Simulation summary

r2SCAN meta-GGA run on monoclinic Mg₄WTe₃O₁₆ (C2), -3% (001) biaxial strain, out-of-plane dimension fixed finished: mean in-plane stress σ∥ (positive = tensile) = -11.87 GPa
DFT (PBEsol) run on rhombohedral BaNiF₆ (barium hexafluoronickelate(IV)) (R-3m), +4.5% (0001) biaxial strain, out-of-plane dimension fixed finished: mean in-plane stress σ∥ (positive = tensile) = 3.497 GPa